crystal	space group	theory	volume [Å³ per atom]
ThCo2	Cmmm	r²SCAN	18.6